First-principles data

H_i in a-In-Ga-O (In:Ga = 1:5) (180-atom supercell, sample 1) was studied in HSE06 (relaxed in HSE06) + transition-state theory with r2SCAN prefactors (remark: a learned potential made the glass; the activation energy is too high, to judge by measurements), where its log10 D_eff [cm²/s] (T = 100 °C, E_F = CBM, trapping at q = -1) equals -20.0.
amorphous indium gallium magnesium oxide (In:Ga:Mg = 1:1:1 in atomic ratio) with interstitial hydrogen (average over samples) was studied in r2SCAN + transition-state theory (remark: a learned potential made the glass; the activation energy is too high, to judge by measurements on In-Ga-Zn oxides), where its log10 of the defect diffusion coefficient in cm²/s for charge state +1 at 100 °C equals -19.4, its log10 of the defect diffusion coefficient in cm²/s for charge state +1 at 200 °C equals -15.5, its log10 of the defect diffusion coefficient in cm²/s for charge state +1 at 300 °C equals -13.1 and its log10 of the defect diffusion coefficient in cm²/s for charge state +1 at 400 °C equals -11.3.
H_i in a-Ga-Zn-O (Ga:Zn = 1:2) (156-atom supercell, sample 6) was studied in HISS + transition-state theory with r2SCAN prefactors (remark: a learned potential made the glass; the activation energy is too high, to judge by measurements), where its log10 of the defect diffusion coefficient in cm²/s for charge state +1 at 100 °C equals -17.8, its log10 of the defect diffusion coefficient in cm²/s for charge state +1 at 200 °C equals -14.2 and its log10 of the defect diffusion coefficient in cm²/s for charge state +1 at 300 °C equals -11.8.
amorphous indium tin zinc oxide (In:Sn:Zn = 1:1:1 in atomic ratio) with interstitial hydrogen (150-atom supercell, sample 3) was studied in r2SCAN + transition-state theory (remark: a learned potential made the glass; the activation energy is too high, to judge by measurements on In-Ga-Zn oxides), where its log10 D_eff [cm²/s] (T = 300 °C, E_F = CBM, trapping at q = -1) equals -11.5.
interstitial H in amorphous InGaZnO4 of low density (4.75 g/cm³) (168-atom sample no. 4) was studied in HSE06 (relaxed in HSE06) + transition-state theory with r2SCAN prefactors (remark: a learned potential made the glass; the activation energy is too high, to judge by measurements), where its log10 of the defect diffusion coefficient in cm²/s for charge state +1 at 100 °C equals -16.0, its log10 of the defect diffusion coefficient in cm²/s for charge state +1 at 200 °C equals -13.0, its log10 of the defect diffusion coefficient in cm²/s for charge state +1 at 300 °C equals -11.0 and its log10 of the defect diffusion coefficient in cm²/s for charge state +1 at 400 °C equals -9.7.
Within r2SCAN + transition-state theory, interstitial H in amorphous In-Ga-Zn oxide (In:Ga:Zn = 1:4:1) (mean over samples) (remark: a learned potential made the glass; the activation energy is too high, to judge by measurements) is found to have a log10 of the defect diffusion coefficient in cm²/s for charge state +1 at 100 °C of -19.3 and a log10 of the defect diffusion coefficient in cm²/s for charge state +1 at 200 °C of -15.5.
interstitial hydrogen in amorphous indium–gallium–tin–zinc oxide, In:Ga:Sn:Zn = 2:1:1:2 (average over samples) was studied in HSE06 (relaxed in HSE06) + transition-state theory with r2SCAN prefactors (remark: a learned potential made the glass; the activation energy is too high, to judge by measurements on In-Ga-Zn oxides), where its log10 of the defect diffusion coefficient in cm²/s for charge state +1 at 100 °C equals -18.6, its log10 of the defect diffusion coefficient in cm²/s for charge state +1 at 200 °C equals -14.9, its log10 of the defect diffusion coefficient in cm²/s for charge state +1 at 300 °C equals -12.5 and its log10 of the defect diffusion coefficient in cm²/s for charge state +1 at 400 °C equals -10.8.
Within HSE06 + transition-state theory with r2SCAN prefactors, interstitial H in amorphous In2O3 (in cells of 150 atoms) (150-atom supercell, sample 2) (remark: a learned potential made the glass; the activation energy is too high, to judge by measurements on In-Ga-Zn oxides) is found to have a log10 of the defect diffusion coefficient in cm²/s for charge state +1 at 100 °C of -20.5, a log10 of the defect diffusion coefficient in cm²/s for charge state +1 at 200 °C of -16.5, a log10 of the defect diffusion coefficient in cm²/s for charge state +1 at 300 °C of -13.9 and a log10 of the defect diffusion coefficient in cm²/s for charge state +1 at 400 °C of -12.0.
interstitial H in amorphous In-Ga-Zn oxide (In:Ga:Zn = 5:1:3) (168-atom sample no. 4) was studied in HISS + transition-state theory with r2SCAN prefactors (remark: a learned potential made the glass; the activation energy is too high, to judge by measurements), where its log10 of the defect diffusion coefficient in cm²/s for charge state +1 at 100 °C equals -16.9, its log10 of the defect diffusion coefficient in cm²/s for charge state +1 at 200 °C equals -13.9, its log10 of the defect diffusion coefficient in cm²/s for charge state +1 at 300 °C equals -12.0 and its log10 of the defect diffusion coefficient in cm²/s for charge state +1 at 400 °C equals -10.7.
Within HSE06 + transition-state theory with r2SCAN prefactors, H_i in a-Ga-Zn-O (Ga:Zn = 2:1) (168-atom supercell, sample 7) (remark: a learned potential made the glass; the activation energy is too high, to judge by measurements) is found to have a log10 D_eff [cm²/s] (T = 100 °C, E_F = CBM, trapping at q = -1) of -15.6, a log10 D_eff [cm²/s] (T = 200 °C, E_F = CBM, trapping at q = -1) of -12.9, a log10 D_eff [cm²/s] (T = 300 °C, E_F = CBM, trapping at q = -1) of -11.1 and a log10 D_eff [cm²/s] (T = 400 °C, E_F = CBM, trapping at q = -1) of -9.8.
Within HSE06 + transition-state theory with r2SCAN prefactors, interstitial H in amorphous In-Ga-Zn oxide (In:Ga:Zn = 1:3:6) (mean over samples) (remark: a learned potential made the glass; the activation energy is too high, to judge by measurements) is found to have a log10 of the defect diffusion coefficient in cm²/s for charge state +1 at 100 °C of -16.3.
amorphous indium gallium zinc oxide (In:Ga:Zn = 4:1:1 in atomic ratio) with interstitial hydrogen (average over samples) was studied in DD-PBE0 + transition-state theory with r2SCAN prefactors (remark: a learned potential made the glass; the activation energy is too high, to judge by measurements), where its log10 D_eff [cm²/s] (T = 100 °C, E_F = CBM, trapping at q = -1) equals -18.9, its log10 D_eff [cm²/s] (T = 200 °C, E_F = CBM, trapping at q = -1) equals -15.2 and its log10 D_eff [cm²/s] (T = 300 °C, E_F = CBM, trapping at q = -1) equals -12.8.
an O vacancy in amorphous In-Zn oxide (In:Zn = 1:1) (162-atom sample no. 3) was studied in HISS + transition-state theory with r2SCAN prefactors (remark: a learned potential made the glass; not checked against measurements; corrected for the glass's own relaxation), where its log10 of the defect diffusion coefficient in cm²/s for charge state +2 at 100 °C equals -18.0 and its log10 of the defect diffusion coefficient in cm²/s for charge state +2 at 200 °C equals -14.6.
Within r2SCAN + transition-state theory, V_O in amorphous In-Ga-Zn-O (In:Ga:Zn = 3:1:1 at. ratio) (168-atom supercell, sample 7) (remark: a learned potential made the glass; not checked against measurements; corrected for the glass's own relaxation) is found to have a log10 of the defect diffusion coefficient in cm²/s for charge state +2 at 100 °C of -16.4, a log10 of the defect diffusion coefficient in cm²/s for charge state +2 at 200 °C of -13.0, a log10 of the defect diffusion coefficient in cm²/s for charge state +2 at 300 °C of -10.8 and a log10 of the defect diffusion coefficient in cm²/s for charge state +2 at 400 °C of -9.3.
amorphous indium tin zinc oxide (In:Sn:Zn = 3:1:2 in atomic ratio) with interstitial hydrogen (average over samples) was studied in DD-PBE0 + transition-state theory with r2SCAN prefactors (remark: a learned potential made the glass; the activation energy is too high, to judge by measurements on In-Ga-Zn oxides), where its log10 of the defect diffusion coefficient in cm²/s for charge state +1 at 100 °C equals -16.7, its log10 of the defect diffusion coefficient in cm²/s for charge state +1 at 200 °C equals -13.6, its log10 of the defect diffusion coefficient in cm²/s for charge state +1 at 300 °C equals -11.6 and its log10 of the defect diffusion coefficient in cm²/s for charge state +1 at 400 °C equals -10.2.